DFT results

## rhombohedral ordered MgS0.25Se0.75 (#160)
DFT (LDA) results
a-axis lattice constant: 4.106 angstrom
lattice parameter c: 40.29 angstrom

## rhombohedral Hf2Zr2NbN5 (#160), O incorporated on the N sublattice (ON) (next to 3 Hf and 3 Nb), 1 in 20
r²SCAN+D3(BJ) results
energy of substitution: -1.36 eV

## monoclinic Ta3Si5Ge (#5)
DFT-PBE results
mean density of states in a window of roughly ±0.4 eV centred on EF: 0.297 states/eV per atom

## rhombohedral Sc4Zr2TiO12 (#148)
DFT-HSE06 results
computed E_gap: 4.65 eV

## 1T-TaS2 (P-3m1), sheet, 2 layers
r²SCAN+D3(BJ) results
mean nearest-neighbour (NN) spacing: 2.465 angstrom
height difference Δz between the highest and lowest atoms: 8.977 angstrom
average interlayer distance d: 5.942 angstrom

## monoclinic In2GeSiO7 (#8), N incorporated on the O sublattice (NO) (site 5 of 5), 1 in 21
DFT-PBEsol results
total spin magnetic moment of the cell: 1 μB
largest on-site spin moment: 0.539 μB

## TaSi2 (I4/mmm), (100) surface, 9.8 Å film
DFT-PBE results
mean nearest-neighbour (NN) spacing: 2.613 angstrom
slab thickness between the outermost nuclei: 7.995 angstrom
minimum interatomic distance: 2.536 angstrom

## rhombohedral GeBiSbSe4 (#160), 2D sheet, 1 layer
DFT-HSE06 results
remark: doubtful
electron affinity χ: 4.81 eV